Computed values

Calculations on HfO2 [Pca21] with r2SCAN yield a static k value of 21.7. In the lab, HfO2 (orthorhombic ferroelectric, Pca21) shows a static permittivity of 30 (approximate value, polycrystalline film).
Calculations on HfTa₄B₆ [Cmmm, orthorhombic] with r2SCAN yield a spectral width of the hyperbolic region of 0.00 eV, a C* (CIE L*C*h) of 6, a lightness L* of 77, an a* of 1, a b* of 6 and a lowest plasma energy ħω_p over all polarisations of 4.05 eV.
Calculations on the (021) face of Hf₂CuSi₄ [Cmcm, orthorhombic] with r²SCAN+rVV10 yield a vacuum work function of 4.69 eV.
Calculations on YAl₇N₈ [Cm, monoclinic] with r2SCAN yield a bulk modulus B0 of 188 GPa.
Calculations on LaCuTe₂ [P2₁/c, monoclinic] with r²SCAN with the gap of HSE06, with independent particles yield a n_max at 1310 nm of 3.48.
Calculations on Y4CN [Imma] with r2SCAN yield a ρ(300 K) for 8 nm × 8 nm wire (r2SCAN, SOC-corrected where applicable) of 75.6 μΩ·cm, an electron Drude lifetime τD at room temperature from r2SCAN, with spin–orbit correction if any of 13.6 fs, a ρph(77 K) from Ziman's formula (r2SCAN, with any SOC correction) of 6.39 μΩ·cm, a Drude plasma frequency from r2SCAN, SOC-corrected where applicable of 2.59 eV, a temperature coefficient of resistivity (TCR) due to electron-phonon scattering at room temperature of 0.396 % per K and a ρ_max/ρ_min over directions (r2SCAN, SOC-corrected where applicable) of 1.10.
With r2SCAN, we obtain for Pd₄Si [Cmmm, orthorhombic] an atomic volume of 15.2 Å3/atom.
Calculations on Cu₂InAlTe₄ [I-4, tetragonal] with r²SCAN+rVV10, quasi-harmonic to first order yield an αV/3 at room temperature (r2SCAN) of 8.7 ppm/K, a mean linear CTE (300–1000 K, r2SCAN) of 9.1 ppm/K, a r2SCAN-calculated mean Grüneisen constant at room temperature of 1.02 and a r2SCAN thermal pressure coefficient at room temperature of 1.41 MPa/K.
Calculations on the (100) face of CaMgF₄ [P2₁/c, monoclinic] with r2SCAN yield a VBM depth below vacuum of 7.92 eV.
Calculations on TiNb5C4 [C2/m] with r2SCAN yield an intrinsic London penetration depth from r²SCAN, with any correction for spin-orbit coupling of 75 nm, a clean-limit coherence length (r2SCAN, with any SOC correction) of 2489 nm, a λ⟨ω²⟩ (r2SCAN, with any SOC correction) of 544 meV² and a logarithmic average phonon frequency ω_log in r2SCAN, including any spin-orbit correction of 24.5 meV.
Calculations on the (110) face of Cs₂PSe₅ [P-1, triclinic] with r²SCAN+rVV10 yield a surface energy σ of 0.20 J m⁻².
With r2SCAN, we obtain for Ca₄Sb₂O₉ [P-3c1, trigonal] a shear modulus of 56 GPa and a modulus of elasticity of 146 GPa.
Calculations on Ti₄NiC₂ [Cmcm, orthorhombic] with r2SCAN yield an a* − b* of 3.4.
With r2SCAN, we obtain for CeIrAl4Si2 [P4/mmm] a formation enthalpy of -0.70 eV/atom.
Calculations on MnGaSnO₅ [Pnnm, orthorhombic] with r²SCAN+U yield a computed smallest valence-to-conduction band separation at the same k-point of 2.02 eV.
With r²SCAN+rVV10, we obtain for Sc₃Si₂ [P4/mbm, tetragonal] a shear modulus of 69 GPa and a modulus of elasticity of 167 GPa.
With perturbation theory (r²SCAN), we obtain for wurtzite-stannite CZGS [Pmn2₁, orthorhombic] (temperature: 600, bands: hse06, carriers: holes, doping: 19) an ε∞ (AMSET input) of 7.7.
Calculations on CaLa2C [P-3m1] with r2SCAN yield an atomic volume of 31.8 Å3/atom.
With r²SCAN+DMFT at 600 K with a fixed double counting, paramagnetic, from the conductivity under 0.5 eV, we obtain for FeCoGa [P-3m1, trigonal] a DMFT plasma frequency from the optical conductivity below 0.5 eV of 3.60 eV.
With r2SCAN, we obtain for ScInF₆ [R-3, rhombohedral] a net magnetic moment μ of 0.00 Bohr magnetons per atom.
Calculations on CdZnSeS [R3m, rhombohedral] with perturbation theory (r²SCAN) yield an ε∞ (AMSET input) of 6.1.
With r2SCAN, we obtain for TbFe6Ga6 [Immm] (remark: 4f moments left out) a max. atomic moment of 2.46 Bohr magnetons, a volume magnetization μ0M of 0.83 T, a magnitude of the spin polarization at the Fermi level of 45 % and a FM stabilisation energy against the most favourable competing order of 8 meV per magnetic atom.
With r²SCAN+rVV10, we obtain for YTeBr [Pmmn, orthorhombic] a phononic thermal conductivity κph parallel to the crystallographic a axis at room temperature from the BTE at the r2SCAN level of 6.00 W/mK, a r2SCAN lattice thermal conductivity κL in the b direction at room temperature from the phonon Boltzmann equation of 5.42 W/mK, a phonon thermal conductivity along the c axis at room temperature from r2SCAN Boltzmann transport calculations of 0.89 W/mK, a Λ at κ_cum/κL = 0.5 (r2SCAN phonon BTE, 300 K) of 24.0 nm, a direction-averaged phonon thermal conductivity of the isotopically pure crystal at room temperature from the Boltzmann transport equation with r2SCAN of 4.13 W/mK and a four-phonon contribution to the total scattering rate of heat-carrying phonons at room temperature (BTE, r2SCAN) of 19.0 %.
Calculations on Sr₃Cd₁₁ [Immm, orthorhombic] with phonons alone in r²SCAN, at 300 K yield a conduction-electron mean free path at room temperature calculated with r2SCAN plus any correction for spin-orbit interaction of 6.3 nm and a ρph(300 K) from r2SCAN with any SOC correction of 33.44 μΩ·cm.
With PBEsol, we obtain for the (10-12) face of Ni₃Be₂Si [P-3m1, trigonal] (non-spin-polarized) a vacuum work function of 5.13 eV.
With r²SCAN+rVV10, we obtain for BiTiNbO6 [P1] a ρ of 6.19 g/cm^3, an energy above the lowest-energy combination of other phases of 16 meV/atom and a cohesive energy of the solid of 6.16 eV/atom.
Calculations on Cu₂O (copper(I) oxide) [Pn-3m, cubic] with HSE06 yield a computed bandgap energy of 1.96 eV. When Cu2O (Pn-3m) is measured, the band gap is 2.17 eV (0 K, direct).
With r²SCAN+rVV10, we obtain for chalcopyrite copper gallium selenide a bulk modulus B0 of 73 GPa. When it is measured, the bulk modulus is 71 GPa (chalcopyrite).
Calculations on beta′-MgAg with PBEsol yield a ρ(300 K) for 8 nm × 8 nm wire of 12.8 μΩ·cm.
With r²SCAN+U, we obtain for olivine MgNiSiO₄ a formation enthalpy of -2.59 eV/atom.
With Boltzmann equation in the hybrid HSE06, we obtain for Zn₃BeSe₄ [I-42m, tetragonal] a relative coherence contribution to the lattice thermal conductivity at room temperature (BTE, HSE06) of 0.77 %, a HSE06 Boltzmann-transport lattice thermal conductivity anisotropy (highest/lowest direction) at room temperature of 1.02, a HSE06-BTE phonon thermal conductivity at room temperature, minimised over all directions of 14.89 W/mK, an average phonon linewidth-to-frequency ratio at room temperature from the Boltzmann transport equation with HSE06 of 0.65 % and an average lattice thermal conductivity at room temperature (HSE06) of 15.1 W/mK.
With PBEsol, we obtain for the (10-11) face of TiVGaN [P6₃mc, hexagonal] a surface energy σ of 2.05 J m⁻².